Simulation summary

At the transition-state theory on rev-vdW-DF2//r²SCAN+rVV10 level, the reaction HfCp(NMe2)3 → C11H22HfN3* + H* (by C-H scission; HfCp(NMe2)3 = (cyclopentadienyl)tris(dimethylamido)hafnium) at a full inhibitor layer of iodoethane (bound by EtI → C2H5* + I*; 2.7 per nm²) on pristine Cu(111) (in-plane cell area 1.48 nm², pressure of the gas 10 Pa) (remark: not checked against measurements; a product has no bond to the surface, and might desorb; an unconfirmed saddle; the inhibitors move aside, over an unknown barrier; with estimated vibrations) shows a log10 of the rate constant of the reverse reaction in s⁻¹ at 250 °C of 11.6.
At the transition-state theory on rev-vdW-DF2//r²SCAN+rVV10 level, the reaction N-H* + MoOF4 → N-MoOF3* + HF on amorphous Si$_3$N$_4$ with 4.3×10¹⁴ cm⁻² NH$_2$ and 4.3×10¹⁴ cm⁻² NH (in-plane cell area 1.16 nm², pressure of the gas 10 Pa) (remark: this method missed its lab check on sticking probabilities; its edge-sharing tetrahedra may be unusually reactive; one patch of a glass that a learned potential made; the slab has a lower form; with estimated vibrations) shows a log10 of the rate constant of the reverse reaction in s⁻¹ at 250 °C of 10.2 and a decadic logarithm of the reaction probability per incident molecule at 250 °C of 0.0.
At the transition-state theory on r²SCAN+rVV10 level, the reaction HfCp(NMe2)3 → C11H22HfN3* + H* (by C-H scission; HfCp(NMe2)3 = (cyclopentadienyl)tris(dimethylamido)hafnium) at a full inhibitor layer of pyridine (bound by pyridine → C5H4N* + ½ H2; 4.7 per nm²) on bare W(110) (1.48 nm² cell, gas at 10 Pa) (remark: not checked against measurements; a product has no bond to the surface, and might desorb; with estimated vibrations) shows a log10 of the rate constant of the reverse reaction in s⁻¹ at 250 °C of -1.9.
At the transition-state theory on r²SCAN+rVV10 level, the reaction MoO2Cl2 → MoOCl2* + O* at a full inhibitor layer of pyridine (bound by pyridine → C5H4N* + H*; 3.8 per nm²) on clean C54-TiSi$_2$(001) (in-plane cell area 1.57 nm², pressure of the gas 10 Pa) (remark: not checked against measurements; a lower path may exist; from a constrained structure, not a true saddle; the rate leaves out the wait in a deeper state, so may be far too fast; the slab has a lower form; the top may be a constrained point on the way into the layer; with estimated vibrations) shows a log10 of the rate constant of the reverse reaction in s⁻¹ at 400 °C of 4.5.
According to transition-state theory on ωB97M-V//r²SCAN+rVV10, the reaction [C4H9S]* + Hf(MeCp)2Me2 → Me* + [C4H9S]Hf(MeCp)2Me (Hf(MeCp)2Me2 = dimethylbis(methylcyclopentadienyl)hafnium) at a full inhibitor layer of butanethiol (bound by BuSH + OH* → C4H9S* + H2O; 3.3 per nm²) on amorphous HfO$_2$ film surface with an areal OH density of 6.7/nm² (in-plane cell area 1.19 nm², pressure of the gas 10 Pa) (remark: not checked against measurements; an unconfirmed saddle; in the adsorbed product the ligand only bridges to the surface; one patch of a glass that a learned potential made; with estimated vibrations) has a log10 of the rate constant of the reverse reaction in s⁻¹ at 250 °C of 11.7.
According to transition-state theory on HSE06-D3(BJ)//r²SCAN+rVV10, the reaction O-H* + Si(nPr)Cl3 → O-Si(nPr)Cl2* + HCl (Si(nPr)Cl3 = trichloro(propyl)silane) on amorphous Al$_2$O$_3$ film surface with an areal OH density of 7.2/nm² (in-plane cell area 1.11 nm², pressure of the gas 10 Pa) (remark: r2SCAN+rVV10 missed its lab check on sticking probabilities; one patch of a glass that a learned potential made; other bonds change too; the slab has a lower form) has a log10 of the rate constant of the reverse reaction in s⁻¹ at 250 °C of 4.4 and a decadic logarithm of the reaction probability per incident molecule at 250 °C of 0.0.
According to transition-state theory on r²SCAN+rVV10, the reaction HfCl4 → HfCl3* + Cl* at a full inhibitor layer of acetylacetone (enol) (bound by Hacac → C5H7O2* + ½ H2; 2.5 per nm²), less one molecule per cell, on bare Ru(0001) (1.57 nm² cell, gas at 10 Pa) (remark: not checked against measurements; with estimated vibrations) has a log10 of the rate constant of the reverse reaction in s⁻¹ at 250 °C of 6.9 and a decadic logarithm of the reaction probability per incident molecule at 250 °C of 0.0.
At the transition-state theory on rev-vdW-DF2//r²SCAN+rVV10 level, the reaction Mo(NtBu)2(NMe2)2 → Mo(NtBu)2(NMe2)* + NMe2* (Mo(NtBu)2(NMe2)2 = bis(tert-butylimido)bis(dimethylamido)molybdenum) at a full inhibitor layer of ethanol (bound by EtOH → C2H5O* + ½ H2; 6.7 per nm²), less one molecule per cell, on bare TiN(100) surface (in-plane cell area 1.78 nm², pressure of the gas 10 Pa) (remark: not checked against measurements; a product has no bond to the surface, and might desorb; with estimated vibrations) shows a log10 of the rate constant of the reverse reaction in s⁻¹ at 250 °C of 4.4.
According to transition-state theory on rev-vdW-DF2//r²SCAN+rVV10, the reaction O-H* + Hf(MeCp)2Me(OMe) → O-Hf(MeCp)2Me* + MeOH (Hf(MeCp)2Me(OMe) = methoxo(methyl)bis(methylcyclopentadienyl)hafnium) at a full inhibitor layer of (dimethylamino)trimethylsilane (bound by SiMe3(NMe2) + H* → SiC3H9* + C2H7N; 2.8 per nm²) on amorphous SiO$_2$ film surface with an areal OH density of 4.1/nm² (in-plane cell area 1.45 nm², pressure of the gas 10 Pa) (remark: not checked against measurements; a higher saddle may lie on the way; a spectator ligand has slipped on or left its metal; one patch of a glass that a learned potential made; the slab has a lower form; with estimated vibrations) has a log10 of the rate constant of the reverse reaction in s⁻¹ at 250 °C of 11.7.
According to transition-state theory on rev-vdW-DF2//r²SCAN+rVV10, the reaction Mo(CO)6 → Mo(CO)5* + CO* on pristine Mo(110) (in-plane cell area 1.12 nm², pressure of the gas 10 Pa) (remark: this method missed its lab check on sticking probabilities; a higher saddle may lie on the way) has a log10 of the rate constant of the reverse reaction in s⁻¹ at 250 °C of 5.3 and a decadic logarithm of the reaction probability per incident molecule at 250 °C of 0.0.